DFT results

## K2CdSnS4 (I-42m)
BLYP results
remark: doubtful: it includes the strain energy of another functional's geometry
E_f: -0.84 eV atom⁻¹

## Rb2NaHgF6 (Fm-3m)
PBEsol results
E_f: -2.14 eV atom⁻¹

## WRe2S2Se4 (Cm)
MS0 results
remark: doubtful: it includes the strain energy of another functional's geometry
E_f: -0.30 eV atom⁻¹

## Sc3Ru2Tl (P4/mmm)
PBEsol+SOC results
remark: doubtful: it includes the strain energy of another functional's geometry
E_f: -0.52 eV atom⁻¹

## BaAl2As2 (R-3m)
HSE06 results
remark: doubtful: it includes the strain energy of another functional's geometry
E_f: -0.78 eV atom⁻¹

## V2NiSi2 (Immm)
PBEsol results
E_f: -0.57 eV atom⁻¹

## Sn5S2Se2Te (R3m)
PBEsol+SOC results
remark: doubtful: it includes the strain energy of another functional's geometry
E_f: -0.40 eV atom⁻¹

## YScSn2 (Amm2)
HSE06 results
E_f: -0.75 eV atom⁻¹

## CdGa4Sb4Te (R3m)
r2SCAN results
E_f: -0.27 eV atom⁻¹

## La3As2Sb (P-3m1)
optB88-vdW results
E_f: -1.52 eV atom⁻¹

## LiNaO (P4/nmm)
HSE06 results
E_f: -1.26 eV atom⁻¹

## Mo3S3SeTe2 (Cm)
PBEsol results
remark: doubtful: it includes the strain energy of another functional's geometry
E_f: -0.67 eV atom⁻¹

## Si2Sb2TeSe5 (P1)
rVV10 results
E_f: -0.28 eV atom⁻¹

## TaTi2SiC4 (P3m1)
revTPSS results
remark: doubtful: it includes the strain energy of another functional's geometry
E_f: -0.13 eV atom⁻¹

## Na2CdCl4 (Cmmm)
BEEF-vdW results
E_f: -1.66 eV atom⁻¹

## Zr2CdC (P6_3/mmc)
PBEsol results
E_f: -0.60 eV atom⁻¹